Calculated properties

Task: estimate the r2SCAN meta-GGA result for Ca2RhSi2 in C2/m.
Answer: unscreened plasma energy of free electrons 2.93 eV, least unscreened plasma energy over polarisations 1.89 eV, lowest plasmon 14.93 eV, sunlight absorbed by an opaque piece 52 %, daylight through a 10 nm film 32 % and width of hyperbolic range 0.00 eV

Q: What does r2SCAN meta-GGA give for CGeSc$_{3}$ in No. 221?
A: The unscreened plasma energy of free electrons is 3.11 eV, the lowest plasmon is 0.64 eV, the interband onset is 0.79 eV, the width of clear window above plasmon is 0.14 eV, the sunlight absorbed by an opaque piece is 55 % and the daylight through a 10 nm film is 29 %.

Task: estimate the r2SCAN meta-GGA result for Nb4SnB2As in P-6m2.
Answer: unscreened plasma energy of free electrons 3.44 eV, least unscreened plasma energy over polarisations 3.36 eV, lowest plasmon 19.82 eV, sunlight absorbed by an opaque piece 48 %, daylight through a 10 nm film 25 % and width of hyperbolic range 0.00 eV

Q: What does r2SCAN meta-GGA give for BHfNbSn in No. 164?
A: The unscreened plasma energy of free electrons is 3.46 eV, the least unscreened plasma energy over polarisations is 3.27 eV, the lowest plasmon is 18.34 eV, the sunlight absorbed by an opaque piece is 47 %, the daylight through a 10 nm film is 24 % and the width of hyperbolic range is 0.00 eV.

Q: What does r2SCAN meta-GGA give for AlRhSc in No. 62?
A: The unscreened plasma energy of free electrons is 3.65 eV, the least unscreened plasma energy over polarisations is 2.06 eV, the lowest plasmon is 15.04 eV, the sunlight absorbed by an opaque piece is 40 %, the daylight through a 10 nm film is 23 % and the width of hyperbolic range is 0.00 eV.

Q: What does r2SCAN meta-GGA give for YMg2Ni in Cmcm?
A: The unscreened plasma energy of free electrons is 3.50 eV, the least unscreened plasma energy over polarisations is 2.84 eV, the lowest plasmon is 12.47 eV, the plasmonic quality −ε1/ε2 at 633 nm is 0.25, the sunlight absorbed by an opaque piece is 35 % and the daylight through a 10 nm film is 21 %.

Task: estimate the r2SCAN meta-GGA result for NiZn$_{3}$ in No. 221.
Answer: unscreened plasma energy of free electrons 8.20 eV, lowest plasmon 13.66 eV, sunlight absorbed by an opaque piece 31 %, daylight through a 10 nm film 29 % and mean interband ε2 from 800 to 2500 nm 6.6

Q: What does r2SCAN meta-GGA give for Cu$_{4}$Pt in No. 87?
A: The unscreened plasma energy of free electrons is 6.71 eV, the least unscreened plasma energy over polarisations is 6.58 eV, the plasmonic quality −ε1/ε2 at 633 nm is 0.55, the sunlight absorbed by an opaque piece is 31 %, the daylight through a 10 nm film is 28 % and the width of hyperbolic range is 0.00 eV.

Q: What does r2SCAN+rVV10 give for YSnBi2 in P4/mmm?
A: The unscreened plasma energy of free electrons is 6.28 eV, the least unscreened plasma energy over polarisations is 5.17 eV, the lowest plasmon is 13.85 eV, the plasmonic quality −ε1/ε2 at 633 nm is 0.41, the sunlight absorbed by an opaque piece is 34 % and the daylight through a 10 nm film is 24 %.

Q: What does r2SCAN meta-GGA give for AgBa$_{4}$In in No. 123?
A: The unscreened plasma energy of free electrons is 2.39 eV, the least unscreened plasma energy over polarisations is 1.14 eV, the lowest plasmon is 7.93 eV, the plasmonic quality −ε1/ε2 at 633 nm is 0.44, the sunlight absorbed by an opaque piece is 47 % and the daylight through a 10 nm film is 49 %.

Q: What does r2SCAN meta-GGA give for Ca3Mg2Rh in C2/c?
A: The unscreened plasma energy of free electrons is 3.49 eV, the least unscreened plasma energy over polarisations is 3.15 eV, the lowest plasmon is 10.18 eV, the plasmonic quality −ε1/ε2 at 633 nm is 0.61, the sunlight absorbed by an opaque piece is 34 % and the daylight through a 10 nm film is 39 %.

Q: What does r2SCAN+rVV10 give for Sb$_{2}$SeSn$_{4}$Te in No. 42?
A: The unscreened plasma energy of free electrons is 4.77 eV, the least unscreened plasma energy over polarisations is 4.19 eV, the lowest plasmon is 15.04 eV, the plasmonic quality −ε1/ε2 at 633 nm is 0.49, the sunlight absorbed by an opaque piece is 29 % and the daylight through a 10 nm film is 14 %.